Calculated properties

Task: estimate the r2SCAN+rVV10 result for AlEt3 adsorbed on Si(100)-(2×1), with one H on each dimer atom (molecularly adsorbed at 0.85 per nm²).
Answer: adsorption-induced deformation energy of the surface 0.03 eV, energy cost of distorting the adsorbate from its free geometry to its adsorbed geometry 0.08 eV, interaction energy between the deformed adsorbate and the deformed surface -0.78 eV and ΔEc,nl on adsorption (nonlocal dispersion term) -0.43 eV

Task: estimate the r2SCAN+rVV10 result for HfCl4 on F-terminated monoclinic ZrO2(-111), 18.0 F per nm² (molecularly adsorbed at 0.75 per nm²) (remark: the surface is metastable, as it has a lower form; a bond of the surface opens).
Answer: adsorption-induced deformation energy of the surface 1.34 eV, energy cost of distorting the adsorbate from its free geometry to its adsorbed geometry 1.83 eV, interaction energy between the deformed adsorbate and the deformed surface -4.03 eV, ΔEc,nl on adsorption (nonlocal dispersion term) -0.50 eV, change in zero-point energy upon adsorption 0.03 eV and maximum harmonic frequency of the adsorbate 405 cm^-1

Task: estimate the r2SCAN+rVV10 result for adsorption structure of PH3 on bare, non-hydroxylated m-HfO2(-111) (molecularly adsorbed at 0.76 per nm²).
Answer: adsorption-induced deformation energy of the surface 0.09 eV, energy cost of distorting the adsorbate from its free geometry to its adsorbed geometry 0.06 eV, interaction energy between the deformed adsorbate and the deformed surface -0.92 eV, ΔEc,nl on adsorption (nonlocal dispersion term) -0.18 eV, change in zero-point energy upon adsorption 0.07 eV and maximum harmonic frequency of the adsorbate 2467 cm^-1

Task: estimate the r2SCAN+rVV10 result for H2 adsorbed on TiN(111), with a full layer of NH in the places of the next N (coverage 1.08 per nm², intact) (remark: an idealized termination).
Answer: adsorption-induced deformation energy of the surface 0.00 eV, energy cost of distorting the adsorbate from its free geometry to its adsorbed geometry 0.00 eV, interaction energy between the deformed adsorbate and the deformed surface -0.06 eV, ΔEc,nl on adsorption (nonlocal dispersion term) -0.04 eV, change in zero-point energy upon adsorption 0.05 eV and maximum harmonic frequency of the adsorbate 4373 cm^-1

Task: estimate the r2SCAN+rVV10 result for adsorbed BH3 on a bare α-Al2O3 (0001) surface (molecularly adsorbed at 0.73 per nm²).
Answer: adsorption-induced deformation energy of the surface 0.51 eV, energy cost of distorting the adsorbate from its free geometry to its adsorbed geometry 1.20 eV, interaction energy between the deformed adsorbate and the deformed surface -3.67 eV, ΔEc,nl on adsorption (nonlocal dispersion term) -0.15 eV, change in zero-point energy upon adsorption 0.17 eV and maximum harmonic frequency of the adsorbate 2625 cm^-1

Q: What does r2SCAN+rVV10 give for SiMe3Cl adsorbed on amorphous SiO2 with 4.1 F per nm² (molecularly adsorbed at 0.69 per nm²) (remark: one small patch, and a learned potential made the glass; the surface is metastable, as it has a lower form)?
A: The adsorption-induced deformation energy of the surface is 0.01 eV, the energy cost of distorting the adsorbate from its free geometry to its adsorbed geometry is 0.01 eV, the interaction energy between the deformed adsorbate and the deformed surface is -0.55 eV and the ΔEc,nl on adsorption (nonlocal dispersion term) is -0.39 eV.

Q: What does r2SCAN+rVV10 give for H adatom on the bare β-Mo2N(001) surface (0.69/nm² coverage) (remark: the surface is metastable, as it has a lower form)?
A: The adsorption-induced deformation energy of the surface is 0.05 eV, the interaction energy between the deformed adsorbate and the deformed surface is -2.87 eV, the ΔEc,nl on adsorption (nonlocal dispersion term) is -0.05 eV, the change in zero-point energy upon adsorption is 0.14 eV and the maximum harmonic frequency of the adsorbate is 813 cm^-1.

Task: estimate the r2SCAN+rVV10 result for C2H4 adsorbed on β-Si3N4(0001) with 6.0 F and 6.0 NH per nm² (coverage 0.67 per nm², intact).
Answer: adsorption-induced deformation energy of the surface 0.01 eV, energy cost of distorting the adsorbate from its free geometry to its adsorbed geometry 0.00 eV, interaction energy between the deformed adsorbate and the deformed surface -0.29 eV, ΔEc,nl on adsorption (nonlocal dispersion term) -0.15 eV, change in zero-point energy upon adsorption 0.03 eV and maximum harmonic frequency of the adsorbate 3224 cm^-1

Task: estimate the r2SCAN+rVV10 result for imidazole adsorbed on Mo(110), with half a layer of O in threefold hollows (2×1) (molecularly adsorbed at 0.89 per nm²) (remark: at best metastable, as a reacted form is lower in r2SCAN+rVV10).
Answer: adsorption-induced deformation energy of the surface 0.15 eV, energy cost of distorting the adsorbate from its free geometry to its adsorbed geometry 0.07 eV, interaction energy between the deformed adsorbate and the deformed surface -1.66 eV and ΔEc,nl on adsorption (nonlocal dispersion term) -0.45 eV

Q: What does r2SCAN+rVV10 give for a freestanding WSe2 monolayer with adsorbed HCl (molecularly adsorbed at 0.66 per nm²)?
A: The adsorption-induced deformation energy of the surface is 0.00 eV, the energy cost of distorting the adsorbate from its free geometry to its adsorbed geometry is 0.00 eV, the interaction energy between the deformed adsorbate and the deformed surface is -0.16 eV, the ΔEc,nl on adsorption (nonlocal dispersion term) is -0.09 eV, the change in zero-point energy upon adsorption is 0.02 eV and the maximum harmonic frequency of the adsorbate is 2804 cm^-1.

Task: estimate the r2SCAN+rVV10 result for BuNH2 adsorbed on Si0.5Ge0.5(100)-(2×1), with one H on each dimer atom (coverage 0.82 per nm², intact) (remark: one random arrangement of the alloy).
Answer: adsorption-induced deformation energy of the surface 0.01 eV, energy cost of distorting the adsorbate from its free geometry to its adsorbed geometry 0.01 eV, interaction energy between the deformed adsorbate and the deformed surface -0.43 eV and ΔEc,nl on adsorption (nonlocal dispersion term) -0.25 eV

Q: What does r2SCAN+rVV10 give for NF3 adsorbed on Ru(0001)-(2×2)-O with 0.25 ML O in hcp hollows (molecularly adsorbed at 0.99 per nm²) (remark: at best metastable, as a reacted form is lower in r2SCAN+rVV10)?
A: The adsorption-induced deformation energy of the surface is 0.07 eV, the energy cost of distorting the adsorbate from its free geometry to its adsorbed geometry is 0.00 eV, the interaction energy between the deformed adsorbate and the deformed surface is -0.78 eV, the ΔEc,nl on adsorption (nonlocal dispersion term) is -0.31 eV, the change in zero-point energy upon adsorption is 0.02 eV and the maximum harmonic frequency of the adsorbate is 844 cm^-1.

Q: What does r2SCAN+rVV10 give for atomic H adsorbed on a free monolayer of h-BN (coverage 0.74 per nm²)?
A: The adsorption-induced deformation energy of the surface is 0.00 eV, the interaction energy between the deformed adsorbate and the deformed surface is -0.07 eV, the ΔEc,nl on adsorption (nonlocal dispersion term) is -0.03 eV, the change in zero-point energy upon adsorption is 0.02 eV and the maximum harmonic frequency of the adsorbate is 227 cm^-1.

Task: estimate the r2SCAN+rVV10 result for AlMe2Cl adsorbed on bare hexagonal La2O3(0001) (molecularly adsorbed at 0.83 per nm²).
Answer: adsorption-induced deformation energy of the surface 0.33 eV, energy cost of distorting the adsorbate from its free geometry to its adsorbed geometry 0.53 eV, interaction energy between the deformed adsorbate and the deformed surface -3.73 eV and ΔEc,nl on adsorption (nonlocal dispersion term) -0.40 eV

Q: What does r2SCAN+rVV10 give for HNMe2 adsorbed on Ge(100)-(2×1), with one OH and one H on each dimer, and every OH on the same side of the row (molecularly adsorbed at 0.78 per nm²)?
A: The adsorption-induced deformation energy of the surface is 0.14 eV, the energy cost of distorting the adsorbate from its free geometry to its adsorbed geometry is 0.01 eV, the interaction energy between the deformed adsorbate and the deformed surface is -0.97 eV and the ΔEc,nl on adsorption (nonlocal dispersion term) is -0.20 eV.

Q: What does r2SCAN+rVV10 give for phenol adsorbed on bare cubic TaN(100), distorted (molecularly adsorbed at 0.65 per nm²) (remark: the thin slab distorts; the surface is metastable, as it has a lower form)?
A: The adsorption-induced deformation energy of the surface is 0.86 eV, the energy cost of distorting the adsorbate from its free geometry to its adsorbed geometry is 2.32 eV, the interaction energy between the deformed adsorbate and the deformed surface is -5.37 eV and the ΔEc,nl on adsorption (nonlocal dispersion term) is -0.71 eV.

Q: What does r2SCAN+rVV10 give for HNMe2 adsorbed on bare RuAl(110) (molecularly adsorbed at 1.00 per nm²)?
A: The adsorption-induced deformation energy of the surface is 0.08 eV, the energy cost of distorting the adsorbate from its free geometry to its adsorbed geometry is 0.03 eV, the interaction energy between the deformed adsorbate and the deformed surface is -1.52 eV and the ΔEc,nl on adsorption (nonlocal dispersion term) is -0.32 eV.

Q: What does r2SCAN+rVV10 give for atomic Cl adsorbed on GaN(0001), with three Cl for every four top Ga atoms (coverage 0.95 per nm²) (remark: the slab has an unscreened polarization field; at best metastable, as a reacted form is lower in r2SCAN+rVV10)?
A: The adsorption-induced deformation energy of the surface is 1.13 eV, the interaction energy between the deformed adsorbate and the deformed surface is -2.15 eV, the ΔEc,nl on adsorption (nonlocal dispersion term) is -0.18 eV, the change in zero-point energy upon adsorption is 0.04 eV and the maximum harmonic frequency of the adsorbate is 321 cm^-1.

Task: estimate the r2SCAN+rVV10 result for a freestanding MoS2 monolayer with adsorbed CF3 (molecularly adsorbed at 0.72 per nm²).
Answer: adsorption-induced deformation energy of the surface 0.00 eV, energy cost of distorting the adsorbate from its free geometry to its adsorbed geometry 0.00 eV, interaction energy between the deformed adsorbate and the deformed surface -0.25 eV, ΔEc,nl on adsorption (nonlocal dispersion term) -0.16 eV, change in zero-point energy upon adsorption 0.01 eV and maximum harmonic frequency of the adsorbate 1219 cm^-1

Q: What does r2SCAN+rVV10 give for CoCp(CO)2 adsorbed on hydroxylated bixbyite Y2O3(111), with 3.1 bridging OH per nm² (molecularly adsorbed at 0.52 per nm²) (remark: a bond of the surface opens)?
A: The adsorption-induced deformation energy of the surface is 2.87 eV, the energy cost of distorting the adsorbate from its free geometry to its adsorbed geometry is 1.96 eV, the interaction energy between the deformed adsorbate and the deformed surface is -6.58 eV and the ΔEc,nl on adsorption (nonlocal dispersion term) is -0.52 eV.

Q: What does r2SCAN+rVV10 give for PH3 on hydroxylated wz-ZnO(10-10) (3.0 terminal OH, 3.0 bridging OH, 3.0 H2O per nm²) (molecularly adsorbed at 0.75 per nm²)?
A: The adsorption-induced deformation energy of the surface is 0.02 eV, the energy cost of distorting the adsorbate from its free geometry to its adsorbed geometry is 0.00 eV, the interaction energy between the deformed adsorbate and the deformed surface is -0.36 eV, the ΔEc,nl on adsorption (nonlocal dispersion term) is -0.16 eV, the change in zero-point energy upon adsorption is 0.04 eV and the maximum harmonic frequency of the adsorbate is 2428 cm^-1.

Task: estimate the r2SCAN+rVV10 result for CH4 adsorbed on fluorinated anatase TiO2(101), with 5.2 terminal F and 5.2 bridging F per nm² (coverage 0.86 per nm², intact).
Answer: adsorption-induced deformation energy of the surface 0.00 eV, energy cost of distorting the adsorbate from its free geometry to its adsorbed geometry 0.00 eV, interaction energy between the deformed adsorbate and the deformed surface -0.13 eV, ΔEc,nl on adsorption (nonlocal dispersion term) -0.10 eV, change in zero-point energy upon adsorption 0.02 eV and maximum harmonic frequency of the adsorbate 3153 cm^-1

Q: What does r2SCAN+rVV10 give for Ta(NtBu)(NEt2)3 adsorbed on W(110), with half a layer of O in threefold hollows (2×1) (molecularly adsorbed at 0.59 per nm²)?
A: The adsorption-induced deformation energy of the surface is 0.80 eV, the energy cost of distorting the adsorbate from its free geometry to its adsorbed geometry is 2.54 eV, the interaction energy between the deformed adsorbate and the deformed surface is -5.12 eV and the ΔEc,nl on adsorption (nonlocal dispersion term) is -1.81 eV.

Task: estimate the r2SCAN+rVV10 result for an otherwise bare Cu2O(111) slab with adsorbed ethanethiol (molecularly adsorbed at 0.81 per nm²) (remark: distant slab atoms move, so it may depend on the cell's size; the surface is metastable, as it has a lower form).
Answer: adsorption-induced deformation energy of the surface 0.34 eV, energy cost of distorting the adsorbate from its free geometry to its adsorbed geometry 0.04 eV, interaction energy between the deformed adsorbate and the deformed surface -2.03 eV and ΔEc,nl on adsorption (nonlocal dispersion term) -0.29 eV

Q: What does r2SCAN+rVV10 give for (3-dimethylaminopropyl)dimethylindium adsorbed on amorphous InGaZnO4 with 6.9 OH per nm² (coverage 0.86 per nm², intact) (remark: partly dissociated, with a bond stretched by over 18%; one small patch, and a learned potential made the glass; the surface is metastable, as it has a lower form; a bond of the surface opens)?
A: The adsorption-induced deformation energy of the surface is 1.29 eV, the energy cost of distorting the adsorbate from its free geometry to its adsorbed geometry is 1.18 eV, the interaction energy between the deformed adsorbate and the deformed surface is -3.67 eV and the ΔEc,nl on adsorption (nonlocal dispersion term) is -0.56 eV.

Q: What does r2SCAN+rVV10 give for benzotriazole adsorbed on bare Ir(111) (molecularly adsorbed at 0.98 per nm²)?
A: The adsorption-induced deformation energy of the surface is 0.54 eV, the energy cost of distorting the adsorbate from its free geometry to its adsorbed geometry is 2.42 eV, the interaction energy between the deformed adsorbate and the deformed surface is -5.27 eV and the ΔEc,nl on adsorption (nonlocal dispersion term) is -1.02 eV.

Q: What does r2SCAN+rVV10 give for GaF3 on an otherwise clean Cu(111) surface (molecularly adsorbed at 1.14 per nm²)?
A: The adsorption-induced deformation energy of the surface is 0.07 eV, the energy cost of distorting the adsorbate from its free geometry to its adsorbed geometry is 1.56 eV, the interaction energy between the deformed adsorbate and the deformed surface is -3.45 eV, the ΔEc,nl on adsorption (nonlocal dispersion term) is -0.30 eV, the change in zero-point energy upon adsorption is 0.01 eV and the maximum harmonic frequency of the adsorbate is 683 cm^-1.

Q: What does r2SCAN+rVV10 give for adsorbed H2O on a bare α-MoO3 (010) surface (molecularly adsorbed at 0.77 per nm²)?
A: The adsorption-induced deformation energy of the surface is 0.05 eV, the energy cost of distorting the adsorbate from its free geometry to its adsorbed geometry is 0.01 eV, the interaction energy between the deformed adsorbate and the deformed surface is -0.43 eV, the ΔEc,nl on adsorption (nonlocal dispersion term) is -0.13 eV, the change in zero-point energy upon adsorption is 0.06 eV and the maximum harmonic frequency of the adsorbate is 3882 cm^-1.